Calculated properties

Ba2SrCaTi4O12 (I4/mmm), -1% biaxial strain in the (110) plane by LDA → average in-plane stress (tensile positive) -4.065 GPa
Sr2HfFeO6 (Fm-3m), +0.8% biaxial strain in the (001) plane by r²SCAN → average in-plane stress (tensile positive) 0.563 GPa
orthorhombic In$_2$Ga$_2$AlSb$_5$ (Imm2), (001) biaxial strain, ε = -1.5% by PBE → average in-plane stress (tensile positive) -1.055 GPa
monoclinic PtPd$_2$Cd (C2/m), (100) biaxial strain, ε = +1.5% by PET-MAD-S 1.6 (machine-learned potential) → average in-plane stress (tensile positive) 2.947 GPa
rhombohedral ScIn$_2$GaO$_6$ (R3), (0001) biaxial strain, ε = -2% by PBE → average in-plane stress (tensile positive) -6.854 GPa
triclinic V$_2$O$_5$ (P$\bar{1}$), +3% biaxial strain parallel to (100), zero out-of-plane strain by PBE+D3(BJ) → average in-plane stress (tensile positive) 8.302 GPa
MgGeO3 (R32), -2.4% biaxial strain in the (0001) plane by PBEsol → average in-plane stress (tensile positive) -10.26 GPa
InBi (F-43m), +2% biaxial strain in the (110) plane by PBEsol → average in-plane stress (tensile positive) 1.124 GPa
Cs6AuCuO2 (P-6m2), +1% biaxial strain in the (0001) plane, other dimensions held by PBEsol (remark: doubtful) → average in-plane stress (tensile positive) 0.281 GPa
half-Heusler TiCoSb (F-43m), -3% biaxial strain in the (111) plane, other dimensions held by revPBE (remark: doubtful) → average in-plane stress (tensile positive) -10.87 GPa
Hg2Sb2Te5 (P-3m1), -2% biaxial strain in the (0001) plane by PBE+D3(BJ) → average in-plane stress (tensile positive) -1.096 GPa
orthorhombic Ag$_{11}$CuSn$_4$ (Pmm2), (001) biaxial strain, ε = +1.2% by PBE → average in-plane stress (tensile positive) 1.171 GPa